Within r²SCAN+rVV10, a freestanding HfO2 membrane with (111) faces and 5 cation layers, derived from the monoclinic P21/c polymorph (clean film held at -1.5% biaxial lattice strain) (remark: not checked against measurements) is found to have an effective coordination number in cation layer 1 from the surface, averaged over both faces of 5.6, an effective coordination number in cation layer 2 from the surface, averaged over both faces of 6.7 and an effective coordination number in cation layer 3 from the surface, averaged over both faces of 6.7.
the gas-phase ion-pair formation e⁻ + B(allyl)Cl2 → B(allyl)Cl⁺ + Cl⁻ + e⁻ was studied in ωB97M-V//ωB97X-D3(BJ) (remark: not checked against measurements), where its Eth (thermochemical, 0 K) equals 8.10 eV.
Within transition-state theory on ωB97M-V//r²SCAN+rVV10, the reaction BuSH → SBu* + H* (by S-H scission, opening one of the surface's Si-O bonds; BuSH = butanethiol) on α-cristobalite SiO2(101) with a surface OCH3 density of 4.9 nm⁻² (1.63 nm² supercell, gas pressure 10 Pa) (remark: r2SCAN+rVV10 missed its lab check on sticking probabilities; the product can fall back, so it assumes a further step that takes 1 s; with estimated vibrations) is found to have a log₁₀ of the net reaction rate per surface site (s⁻¹) at 150 °C, side reactions ignored of -28.2, a log₁₀ of the net reaction rate per surface site (s⁻¹) at 250 °C, side reactions ignored of -25.7, a log₁₀ of the net reaction rate per surface site (s⁻¹) at 350 °C, side reactions ignored of -23.9 and a log₁₀ of the net reaction rate per surface site (s⁻¹) at 450 °C, side reactions ignored of -22.7.
Within rev-vdW-DF2//r²SCAN+rVV10, C2H6-adsorbed hydroxylated anatase TiO2 (001) surface, 4.7 terminal OH groups/nm² (molecular adsorbate, areal density 0.78 nm⁻²) (remark: not checked against measurements; the real surface's reconstruction is left out) is found to have an E_ads (negative for stable adsorption) of -0.21 eV.
a 4-atom In cluster on bare MgO(100) (unreacted with the surface) was studied in r²SCAN+rVV10 (remark: this method missed its lab check), where its energy of the heaped or upright form less the flat-lying form equals 1.09 eV.
Within optB88-vdW on rev-vdW-DF2 geometries, an ordered monolayer of the phosphonic acid C10H6F17O3P (R-PO(OH)2 → RPO3* + H2, R = 1H,1H,2H,2H-perfluorodecyl) on clean Ru(0001) (coverage 2.65 molecules nm⁻², 1 per surface cell) (remark: not checked against measurements) is found to have a ΔE_rxn per molecule (vs uncoated surface + gas, negative if favourable) of -2.99 eV.
A Ta atom occupying a Sc lattice site (Ta(Sc)) in ordered Sc0.125Al0.875N [Cm, no. 8] (atomically ordered alloy) was studied in DD-RSH-CAM, where its highest stable charge state equals 2 e and its lowest charge state that is stable equals -1 e.
The reaction O-H* + Ru(EtCp)2 → O-Ru(EtCp)* + EtCpH (Ru(EtCp)2 = bis(ethylcyclopentadienyl)ruthenium) on amorphous Al2O3 with 7.2 OH/nm² (1.11 nm² supercell, gas pressure 10 Pa) was studied in transition-state theory on HSE06-D3(BJ)//r²SCAN+rVV10 (remark: r2SCAN+rVV10 missed its lab check on sticking probabilities; includes a surface proton's move; one patch of a glass that a learned potential made; the slab has a lower form), where its kB T² d ln k/dT for the reaction from the adsorbed state at 250 °C equals 2.19 eV and its log10 of the rate constant from the adsorbed state in s⁻¹ at 250 °C equals -9.6.
Within transition-state theory on rev-vdW-DF2//r²SCAN+rVV10, the reaction [C4H10O3Si]H* + MoCl5 → [C4H10O3Si]MoCl4* + HCl at a full inhibitor layer of butyltrihydroxysilane (bound by Si(nBu)(OH)3 → SiC4H11O3* + ½ H2; 5.6 per nm²), less one molecule per cell, on clean TiN(100) surface (1.78 nm² supercell, gas pressure 10 Pa) (remark: not checked against measurements; the adsorbed precursor is ionized, so this holds only at about one per cell; with estimated vibrations) is found to have a log₁₀ of the net reaction rate per surface site (s⁻¹) at 250 °C, side reactions ignored of -10.1, a log₁₀ of the net reaction rate per surface site (s⁻¹) at 400 °C, side reactions ignored of -8.3 and a log₁₀ of the net reaction rate per surface site (s⁻¹) at 550 °C, side reactions ignored of -7.2.
the first intermediate in the aqueous cleavage of the Hf-O bond of Hf(OH)3-OZr(OH)3 (a cluster model of doped or mixed HfO2) by HF2⁻ (3 further explicit waters, etchant at 1 mol/L, a path on which the metal first binds the new group; at this point: with the bond whole and a new group other than water on the metal) was studied in B3LYP-D4/C-PCM, where its Hf–O_LG distance (LG: leaving group) equals 2.020 Å, its new Hf–F bond length equals 2.036 Å and its angle subtended at the central atom by the added group and the leaving group equals 165 degrees.
the reaction Rh(cod)Cp(g) + 13/4 chd(g) → Rh(s) + 65/12 C6H6(g) + 21/4 H2(g) (chd: 1,3-cyclohexadiene, cod: 1,5-cyclooctadiene) was studied in r²SCAN+rVV10//rev-vdW-DF2 (remark: this method missed its lab check, putting depositions too far uphill), where its electronic energy of reaction equals -0.28 eV, its Gibbs free energy of reaction at 200 °C and 1 bar partial pressure of each gas equals -5.23 eV, its Gibbs free energy of reaction at 300 °C and 1 bar partial pressure of each gas equals -6.04 eV and its Gibbs free energy of reaction at 400 °C and 1 bar partial pressure of each gas equals -6.86 eV.
Within ωB97X-D3(BJ), gaseous PbF2⁻ (doublet, anion of: lead difluoride) is found to have a Pb Hirshfeld charge of -0.08 e, a charge on each fluorine atom by Hirshfeld partitioning of -0.46 e, a Hirshfeld ρs(Pb) of 0.93 and a Hirshfeld spin population ρ_spin of each F of 0.03.